First-principles data

NbTaBiAlO8 (No. 3); MACE-MPA-0+D3(BJ) (machine-learned potential) (remark: doubtful: the cell and its end members may not have kept one structure); E_mix (ref. Bi2TaNbO8 and Al2TaNbO8, both P2): 80.69 meV/atom